Simulation summary

DFT (PBEsol) run on Y4Al4O11 (Pm), Ca substituting for Y (site 1 of 4), 1 in 8 finished: largest spin moment on one atom = 0.022 μB
SevenNet-l3i5 (machine-learned potential) run on BiCdO3 (No. 146) finished: elastic constant C44 = 25.89 GPa, Poisson's ratio (Hill average) = 0.354, longitudinal speed of sound in a polycrystal = 4.080 km/s, transverse speed of sound in a polycrystal = 1.938 km/s, elastic Debye temperature = 262.3 K
r2SCAN+rVV10 run on Ga2In2PAs3 (No. 42), neutral indium vacancy (V_In), 32-atom cell, from the pure elements (remark: doubtful: it includes the strain energy of another functional's geometry) finished: formation energy = 3.84 eV
DFT (PBEsol) run on Co2FeB (No. 62), (010) slab, 9.8 Å film finished: mean distance to the nearest neighbour = 2.010 Å, distance between the film's outermost nuclei = 8.798 Å, shortest distance between two atoms = 1.958 Å